Crystal & Case & Theory & Remark & Result \\
\hline
HCN(ads) → CH(ads) + N(ads) on Rh(111) at a CN precoverage of 2.0 nm⁻² & 1.01 nm² cell & harmonic transition-state theory on r²SCAN+rVV10//rev-vdW-DF2 & the same calculation in rev-vdW-DF2 missed its lab check on clean surfaces' barriers; any barrier to entering the layer is left out; the slab's lower magnetic state isn't used & log₁₀ of the reaction probability per gas-surface collision at 300 °C, without blocking by the layer 0.0 \\
BH$_{3}$* → BH$_{2}$* + H* on Ru(0001) precovered with 11.8 F/nm² & 1.02 nm² cell & harmonic transition-state theory on RPBE//rev-vdW-DF2 & the barrier may be too high, as the path starts above the reactants' lowest state; any barrier to entering the layer is left out & log₁₀ of the reaction probability per gas-surface collision at 300 °C, without blocking by the layer -11.2 \\
HF* → F* + H* on C-precovered Mo(110) (11.6 C/nm²) & 1.12 nm² cell & harmonic transition-state theory on RPBE//rev-vdW-DF2 & the layer has a lower arrangement that the search missed; the surface itself rearranges; counts from the reactant's rearranged layer; the search may have missed a lower arrangement of the layer; may include a further rebuilding of the surface; any barrier to entering the layer is left out & log₁₀ of the reaction probability per gas-surface collision at 300 °C, without blocking by the layer -3.6 \\
the reaction TiCpCl3* → Ti(cyclo[CCHCHCHCH])Cl3* + H* on Si-terminated C54-TiSi2(111) precovered with 7.3 CH3 per nm² & 1.36 nm² cell & harmonic transition-state theory on optB88-vdW//rev-vdW-DF2 & the same calculation in rev-vdW-DF2 missed its lab check on clean surfaces' barriers; the surface itself rearranges; counts from the reactant's rearranged layer; the top may be too high, as its layer is in a higher form than the reactant's; may include a further rebuilding of the surface; may be too fast, as any rise to the separated fragments isn't counted & log₁₀ of the reaction probability per gas-surface collision at 300 °C, without blocking by the layer -18.0 \\
reaction Al(C2H5)3* → Al(C2H5)2* + C2H5* on Al/Ni-terminated NiAl(110) precovered with 6.4 Cl per nm² & 0.94 nm² cell & harmonic transition-state theory on rev-vdW-DF2 & this method missed its lab check on clean surfaces' barriers; the layer rearranges into a higher form than its reference, and a lower one may exist; the search may have missed a lower arrangement of the layer; may be too fast, as any rise to the separated fragments isn't counted & log₁₀ of the reaction probability per gas-surface collision at 300 °C, without blocking by the layer -2.0 \\
the reaction AlH2(Me-amd)* → AlH(Me-amd)* + H* on Ir(111) & Me-amd: N,N'-dimethylacetamidinate & harmonic transition-state theory on RPBE//rev-vdW-DF2 & - & log10 of the reactive sticking probability at 300 °C 0.0 \\
the reaction Cu(dmap)2* → Cu(CH3N(CH3)CH2CH(CH2)O)(dmap)* + H* on Al-terminated θ-CuAl2(001) precovered with 21.9 Cu per nm² & 1.83 nm² cell, dmap: 1-dimethylamino-2-propoxide & harmonic transition-state theory on RPBE//rev-vdW-DF2 & the layer has a lower arrangement that the search missed; the barrier may be far too high, as the path may not begin at the reactant's lowest pose; the surface itself rearranges; the layer rearranges into a lower form than its reference; the layer is metastable; may be too fast, as any rise to the separated fragments isn't counted & log10 of the reactive sticking probability at 300 °C -6.1 \\